Computed values

With DFT-r2SCAN, we obtain for CaTe [F-43m] a shear modulus of 4 GPa and a Young's modulus of 12 GPa. With DFT-r2SCAN, we obtain for Cu6PdO8 [Immm] a shear modulus of 28 GPa and a Young's modulus of 78 GPa. Calculations on tin(II) tetraborate (SnB$_{4}$O$_{7}$) [Cc] with DFT-r2SCAN yield a shear modulus of 20 GPa and a Young's modulus of 50 GPa. With DFT-r2SCAN, we obtain for MoN$_{8}$Ta$_{7}$ [P-62m] a shear modulus of 182 GPa and a Young's modulus of 462 GPa. With r2SCAN+rVV10, we obtain for BiLuO$_{4}$ [Cmmm] a shear modulus of 72 GPa and a Young's modulus of 189 GPa. With DFT-r2SCAN, we obtain for C$_{2}$NTa$_{5}$Ti [Cm] a shear modulus of 143 GPa and a Young's modulus of 364 GPa. With r2SCAN+rVV10, we obtain for ordered CdSe$_{0.5}$S$_{0.5}$ [P2$_{1}$3] a shear modulus of 19 GPa and a Young's modulus of 50 GPa. Calculations on Ti8Ru13Ge7 [R3m] with DFT-r2SCAN yield a shear modulus of 115 GPa and a Young's modulus of 297 GPa. Calculations on BaHf$_{4}$Te$_{12}$Y$_{2}$ [C2/m] with DFT-r2SCAN yield a shear modulus of 15 GPa and a Young's modulus of 35 GPa. Calculations on Al$_{8}$As$_{2}$CsOs$_{8}$Ru$_{8}$Ti$_{6}$ [P4/mmm] with DFT-r2SCAN yield a shear modulus of 68 GPa and a Young's modulus of 171 GPa. With DFT-r2SCAN, we obtain for Mg3RuO4 [I-43m] a shear modulus of 107 GPa and a Young's modulus of 269 GPa. With DFT-r2SCAN, we obtain for Na₂CeHgF₈ [P4/nmm, #129] a shear modulus of 23.5 GPa and a Young's modulus of 62.6 GPa. Calculations on Bi$_{3}$O$_{16}$SnTa$_{3}$W [P-1] with DFT-r2SCAN yield a shear modulus of 47 GPa and a Young's modulus of 122 GPa. With DFT-r2SCAN, we obtain for N$_{3}$Nb$_{2}$ [Ia-3] a shear modulus of 83 GPa and a Young's modulus of 226 GPa. With DFT-r2SCAN, we obtain for Cu$_{3}$Ni$_{4}$V$_{2}$ [C2/m] a shear modulus of 80 GPa and a Young's modulus of 211 GPa. Calculations on LaCoGa [Pnma] with DFT-r2SCAN yield a shear modulus of 40 GPa and a Young's modulus of 98 GPa.